First-principles data

| compound | symmetry | system | method | remark | result |
|---|---|---|---|---|---|
| wurtzite aluminum nitride | - | bismuth replacing aluminum, defect charge q = 0, orientation-averaged | PBEsol (partly with r2SCAN force constants) + T-matrix and Boltzmann transport | the same calculation in r2SCAN missed its lab check | defect concentration at which κ_latt(300 K) is 10% below its defect-free value 1.4e+18 cm^-3; defect concentration at which κ_latt(300 K) is 50% below its defect-free value 3.1e+19 cm^-3 |
| alpha-gallium sesquioxide | - | H substituting for O (H_O), defects of charge +1, no scattering by free electrons or holes, mean over crystal directions | PBEsol (partly with r2SCAN force constants) + T-matrix and Boltzmann transport | the same calculation in r2SCAN missed its lab check on dopants that give free carriers; the defect's scattering is probably a little low | defect concentration at which κ_latt(300 K) is 10% below its defect-free value 1.7e+20 cm^-3 |
| 3C-SiC | F-43m | Mo on Si's site, neutral, 2 unpaired electrons | HSE06 (partly with r2SCAN force constants) + T-matrix and Boltzmann transport | the same calculation in r2SCAN missed its lab check; leaves out scattering by the defect's spin or reorientation; may not be converged in the phonon mesh; from a small supercell, whose images affect the defect strongly | defect concentration at which κ_latt(300 K) is 10% below its defect-free value 1.8e+18 cm^-3; defect concentration at which κ_latt(300 K) is 50% below its defect-free value 5.8e+19 cm^-3 |
| zinc-blende Ge0.5Si0.5 | - | C substituting for Si (C_Si), ordered model, charge q = 0 | HSE06 (partly with r2SCAN force constants) + T-matrix and Boltzmann transport | the same calculation in r2SCAN missed its lab check; the real, disordered material conducts heat much less well | defect concentration at which κ_latt(300 K) is 10% below its defect-free value 1.8e+19 cm^-3; defect concentration at which κ_latt(300 K) is 50% below its defect-free value 3.6e+20 cm^-3 |
| wurtzite BeO | P63mc | interstitial F, charge -1, no free-carrier scattering, averaged over directions | PBEsol (partly with r2SCAN force constants) + T-matrix and Boltzmann transport | the same calculation in r2SCAN missed its lab check on dopants that give free carriers; the defect's scattering is probably a little low | defect concentration at which κ_latt(300 K) is 10% below its defect-free value 5e+18 cm^-3; defect concentration at which κ_latt(300 K) is 50% below its defect-free value 6e+19 cm^-3 |
| cubic aluminium antimonide | - | C substituting for Al (C_Al), defects of charge +1, ignoring scattering from mobile carriers | r2SCAN + T-matrix and Boltzmann transport | this method missed its lab check on dopants that give free carriers; the defect's scattering is probably a little low | defect concentration at which κ_latt(300 K) is 10% below its defect-free value 5.5e+18 cm^-3; defect concentration at which κ_latt(300 K) is 50% below its defect-free value 1e+20 cm^-3 |
| diamond cubic Si | Fd-3m | Pt on Si's site, charge +1, 1 unpaired electron, no free-carrier scattering | HSE06 (partly with r2SCAN force constants) + T-matrix and Boltzmann transport | the same calculation in r2SCAN missed its lab check on dopants that give free carriers; leaves out scattering by the defect's spin or reorientation; rough, as its electronic state depends on the k-points | defect concentration at which κ_latt(300 K) is 10% below its defect-free value 4.8e+17 cm^-3; defect concentration at which κ_latt(300 K) is 50% below its defect-free value 1.6e+19 cm^-3 |
| wurtzite zinc monoxide | P63mc, no. 186 | Sc substituting for Zn (Sc_Zn), defects of charge +1, no scattering by free electrons or holes, mean over crystal directions | r2SCAN + T-matrix and Boltzmann transport | this method missed its lab check on dopants that give free carriers; the defect's scattering is probably a little low | defect concentration at which κ_latt(300 K) is 10% below its defect-free value 6e+19 cm^-3; defect concentration at which κ_latt(300 K) is 50% below its defect-free value 9.8e+20 cm^-3 |
| ZnInGaO4 | R3m | Ca on In's site, ordered model, charge -1, no free-carrier scattering, averaged over directions | HSE06 (partly with r2SCAN force constants) + T-matrix and Boltzmann transport | the same calculation in r2SCAN missed its lab check on dopants that give free carriers; the defect's scattering is probably a little low; the real, disordered material conducts heat much less well | defect concentration at which κ_latt(300 K) is 10% below its defect-free value 1.5e+20 cm^-3 |
| cubic boron monoarsenide | F-43m, no. 216 | F substituting for As (F_As), net charge -1 e, 1 unpaired e⁻, F relaxed away from the ideal site, free-carrier scattering not included | r2SCAN + T-matrix and Boltzmann transport | this method missed its lab check on dopants that give free carriers; leaves out scattering by the defect's spin or reorientation | defect concentration at which κ_latt(300 K) is 10% below its defect-free value 3.1e+17 cm^-3; defect concentration at which κ_latt(300 K) is 50% below its defect-free value 3.2e+18 cm^-3 |
| sapphire (aluminum(III) oxide) | - | Zn substituting for Al (Zn_Al), defects of charge -1, no scattering by free electrons or holes, mean over crystal directions | r2SCAN + T-matrix and Boltzmann transport | this method missed its lab check on dopants that give free carriers; the defect's scattering is probably a little low | defect concentration at which κ_latt(300 K) is 10% below its defect-free value 3.7e+19 cm^-3; defect concentration at which κ_latt(300 K) is 50% below its defect-free value 7.6e+20 cm^-3 |
| zinc-blende boron nitride | - | interstitial Si atom (Si_i), neutral charge state | r2SCAN + T-matrix and Boltzmann transport | this method missed its lab check | defect concentration at which κ_latt(300 K) is 10% below its defect-free value 2.3e+18 cm^-3; defect concentration at which κ_latt(300 K) is 50% below its defect-free value 3e+19 cm^-3 |